Computed values

compound & symmetry & method & magnetic moment [μB per atom] \\
\hline
Cd₃Cr₉TeS₁₅ & P1 & DFT (r2SCAN) & 1.00 \\